{"compound": "Cs4Ac3YTe8", "space_group": "C2/m", "method": "HSE06", "calculated bandgap [eV]": 2.40}
{"compound": "W3MoCu2Al10", "space_group": "P4/mmm", "system": "Pb substituting for Al (next to 6 Al, 2 Cu, 1 Mo and 3 W), 1 in 20", "method": "PBEsol", "electronic density of states near the Fermi level (within about 0.4 eV) [states/eV per atom]": 0.240}
{"compound": "Ca2AuGa", "space_group": "P4/mmm", "method": "r²SCAN", "remark": "doubtful", "average band velocity magnitude at EF [10⁵ m/s]": 5.807}
{"compound": "Sr2Au3Al6(10-10) surface", "space_group": "P-62m", "system": "thickness t = 13.7 Å", "method": "PBEsol", "surface energy σ [J m-2]": 1.05}
{"compound": "RhPtPd4(001) surface", "space_group": "C2/m", "system": "thickness t = 4.2 Å", "method": "HSE06", "electron work function [eV]": 5.21}
{"compound": "Si4C3Ge(110) surface", "space_group": "Pmc2_1", "system": "thickness t = 8.6 Å", "method": "r²SCAN+SOC", "remark": "doubtful: it includes the strain energy of another functional's geometry", "surface energy σ [J m-2]": 1.58}
{"compound": "Al5Ga3N4P4", "space_group": "P1", "method": "PET-MAD-S 1.6 (machine-learned potential)", "cell volume per atom [A^3/atom]": 15.0}
{"compound": "stannite-type Cu2CdSnS4", "system": "Hg substituting for Cu (Hg_Cu), 1/8 substitution", "method": "r²SCAN", "lattice constant a [angstrom]": 5.645, "lattice constant c [angstrom]": 11.01, "average bond length at the dopant site (4 nearest neighbors) [angstrom]": 2.563, "relative variation of the volume per atom [%]": 3.450}
{"compound": "Ta3VN4", "space_group": "P-6m2", "method": "SG4", "G_VRH [GPa]": 253.5, "E_VRH [GPa]": 614.9, "elastic modulus C11 [GPa]": 660.6, "elastic modulus C12 [GPa]": 206.4, "elastic modulus C13 [GPa]": 155.5, "elastic modulus C33 [GPa]": 867.5}
{"compound": "Y2OsNiSi4", "space_group": "Pm", "method": "r²SCAN", "lattice constant a [angstrom]": 4.062, "b-axis length [angstrom]": 4.004, "lattice constant c [angstrom]": 8.641, "ρ_calc [g/cm^3]": 6.554, "mean NN distance [angstrom]": 2.487, "avg. distance from Si to its 3 NNs [angstrom]": 2.363}
{"compound": "TaIrCo(10-10) surface", "space_group": "P6_3/mmc", "system": "thickness t = 3.7 Å", "method": "r²SCAN", "electronic density of states near the Fermi level (within about 0.2 eV) [states/eV per atom]": 0.883}
{"compound": "GaAlAsSb", "space_group": "P-4m2", "system": "neutral antisite Sb on the Al sublattice (Sb_Al) (next to 4 As), 32-atom simulation cell, with respect to the elemental phases", "method": "LDA", "remark": "doubtful: it includes the strain energy of another functional's geometry", "energy of formation [eV]": 2.10}